{"compound": "the reaction cyclo[C(C(CH2)2)CH(O)CHC(CH2)CHCH]* + O* → cyclo[C(C(CH2)2)CH(O)CHC(CH)CHCH]* + OH* on Ru(0001)", "method": "rev-vdW-DF2", "remark": "this method missed its lab check", "E_a relative to separately adsorbed reactants [eV]": 1.99}
{"compound": "the reaction BH3* + Br* → BH2* + HBr* on Mo(111)", "method": "rev-vdW-DF2", "remark": "this method missed its lab check; only an estimate, as no saddle converged", "E_a relative to separately adsorbed reactants [eV]": 2.33}